DFT results

BYNO (Fm$\bar{3}$m, no. 225), +1% uniaxial deformation along [111] / GGA-PBEsol / lowest ω$_{opt}$(Γ) (< 0 if imaginary): -101.8 cm-1 / mean clamped-ion dielectric constant: 4.877 / n$_∞$ (orientational average): 2.208 / optical birefringence (extraordinary minus ordinary): 0.002
Ag$_{12}$Zn$_3$Sn (P4/mmm, no. 123) / PET-OMAD-S (machine-learned potential) / lowest ω$_{opt}$(Γ) (< 0 if imaginary): 40.56 cm-1